| Crystal | Symmetry | Case | Functional | Remark | Result |
|---|---|---|---|---|---|
| VNbAs2Cl2 | P2/m | +3% biaxial strain in the (010) plane, other dimensions held | DFT-PBEsol | - | largest local magnetic moment (spin contribution) 1.536 μ_B; total energy per atom referenced to zero strain 12.58 meV per atom; average in-plane stress (tensile positive) 3.091 GPa |
| ZrCoSi2 | Pmn21 | - | DFT-PBEsol | - | formation energy -0.75 eV per atom |
| CoNiCu₄ | R-3m | - | DFT-PBEsol | - | electronic DOS in a window of about ±0.2 eV centered on the Fermi energy 1.184 states/eV per atom; electron spin polarization in an energy window around E_F -55.18 %; largest local magnetic moment (spin contribution) 1.427 μ_B |
| Li2NiCuO4 | I-4m2 | - | DFT-PBEsol | - | cell volume per atom 8.2 Å³/atom |
| Ga6AlN2As5 | Cm | - | DFT-PBE | - | mean bond length between the N site and its 4 nearest neighbours 2.096 Å |
| anti-NiAs-type NbN | - | - | MACE-MPA-0 (machine-learned potential) | without LO-TO splitting | highest Γ-point phonon frequency 613 cm^-1 |
| ordered Ga₁.₅Al₀.₅O₃ | R32 | ordered R32 structure with 38% unlike-atom pairs | DFT-PBEsol | - | formation energy -2.22 eV per atom |
| LaTiFe4Si4 | C2/m | +1.5% uniaxial strain along [010] | PET-OMat-S (machine-learned potential) | - | total energy per atom referenced to zero strain 1.572 meV per atom; uniaxial normal stress (compression negative) 2.368 GPa |